First-principles data

film of NbSe2(0001) on InSe(0001) [P6_3/mmc]
functional: r2SCAN+rVV10 with HSE06 band edges
remark: this method failed a lab check: a barrier's change between two metals on one substrate
Ec − EF at the interface: 0.998 eV
EF − Ev at the interface: 0.123 eV

film of LaZn(110) on cubic C(110)
functional: r2SCAN+rVV10 with HSE06 band edges
remark: this method failed a lab check: a barrier's change between two metals on one substrate
Ec − EF at the interface: 4.18 eV
EF − Ev at the interface: 1.13 eV

film of In(101) on ZnCr2O4(111)
functional: r2SCAN+rVV10 with HSE06 band edges
remark: this method failed a lab check: a barrier's change between two metals on one substrate
Ec − EF at the interface: 2.02 eV
EF − Ev at the interface: 2.24 eV

Im-3m Na(110) on P63mc AlN(10-10), fit 2
functional: r2SCAN+rVV10 with HSE06 band edges
remark: this method failed a lab check: a barrier's change between two metals on one substrate
Ec − EF at the interface: 2.36 eV
EF − Ev at the interface: 3.28 eV